Computed values

Compound, Space group, Case, Theory, Remark, Result
monoclinic Au2ZnSiS2Se2, C2, -, DFT-PBEsol, doubtful, "orientationally averaged electronic relative permittivity εr,∞ 9.689; directionally averaged long-wavelength refractive index 3.113"
orthorhombic FrCsRb2Pt2H4, Amm2, -, DFT-PBEsol, -, "orientationally averaged electronic relative permittivity εr,∞ 5.215; directionally averaged long-wavelength refractive index 2.284"
KZn2GaSe4, I-4, -, hybrid DFT (HSE06), -, calculated bandgap 1.48 eV
rhombohedral ordered SrGa0.5Al0.5, R3m, -, HSE06+D3(BJ), -, calculated bandgap 0.00 eV
trigonal Cs2BaMnBr6, P-3m1, -, DFT-PBEsol, doubtful, hole effective mass (harmonic mean over directions) 2.388 m_e
rhombohedral LiAgTa2O6, R3, -, DFT (r2SCAN), doubtful, hole effective mass (harmonic mean over directions) 1.871 m_e
tetragonal NbNiSi, I4/mmm, on the lattice of ZrNiSi, TM, -, mean density of states in a window of roughly ±0.2 eV centred on EF 0.784 states/eV per atom
orthorhombic Rb4AuBr3, Cmmm, -, hybrid DFT (HSE06), -, volume per atom 43.2 A^3/atom